DFT results

1. Cs2CrI2Cl4 in I4/mmm: r2SCAN+U maximum atomic magnetic moment μ_max 2.81 μ_B, net magnetization 0.08 T, absolute value of the spin polarization at EF 63 %, energy by which FM order is favored over the best competing order 5 meV per magnetic atom
2. Sr2CrTcO6 (strontium chromium technetium oxide) in Cmc21: r2SCAN+U maximum atomic magnetic moment μ_max 2.21 μ_B, net magnetization 0.09 T, absolute value of the spin polarization at EF 100 %, energy by which FM order is favored over the best competing order -143 meV per magnetic atom
3. Eu2LiSbO6 in R3: r2SCAN maximum atomic magnetic moment μ_max 5.97 μ_B, net magnetization 1.12 T
4. chromium disulfide in Pa-3: PBE maximum atomic magnetic moment μ_max 2.24 μ_B, net magnetization 0.51 T, absolute value of the spin polarization at EF 42 %, energy by which FM order is favored over the best competing order 67 meV per magnetic atom
5. Fe3O2F5 in Cmmm: r2SCAN+U maximum atomic magnetic moment μ_max 3.98 μ_B, net magnetization 0.00 T, energy by which FM order is favored over the best competing order -213 meV per magnetic atom
6. GdNb4Ge (gadolinium niobium germanide) in Cmcm: r2SCAN maximum atomic magnetic moment μ_max 7.27 μ_B, net magnetization 0.76 T, absolute value of the spin polarization at EF 3 %, energy by which FM order is favored over the best competing order 1 meV per magnetic atom
7. MnH2CPO6 in C2/m: r2SCAN+U maximum atomic magnetic moment μ_max 4.28 μ_B, net magnetization 0.00 T, energy by which FM order is favored over the best competing order -3 meV per magnetic atom
8. Gd2Au2Cd intermetallic in P4/mbm: r2SCAN maximum atomic magnetic moment μ_max 7.14 μ_B, net magnetization 1.47 T, absolute value of the spin polarization at EF 4 %, energy by which FM order is favored over the best competing order 5 meV per magnetic atom
9. AgMgPtO4 (silver magnesium platinum oxide) in Imma: r2SCAN maximum atomic magnetic moment μ_max 0.43 μ_B, net magnetization 0.00 T, energy by which FM order is favored over the best competing order -9 meV per magnetic atom
10. EuNiSi in I41md: r2SCAN maximum atomic magnetic moment μ_max 6.66 μ_B, net magnetization 0.00 T, absolute value of the spin polarization at EF 0.0 %, energy by which FM order is favored over the best competing order -9 meV per magnetic atom
11. CuMn7O12 in P1: r2SCAN (remark: the magnetic order is undecided) maximum atomic magnetic moment μ_max 3.87 μ_B, net magnetization 0.00 T, absolute value of the spin polarization at EF 0.0 %, energy by which FM order is favored over the best competing order -34 meV per magnetic atom
12. LuIr2Be3 in P6/mmm: r2SCAN maximum atomic magnetic moment μ_max 0.13 μ_B, net magnetization 0.08 T, absolute value of the spin polarization at EF 32 %, energy by which FM order is favored over the best competing order 6 meV per magnetic atom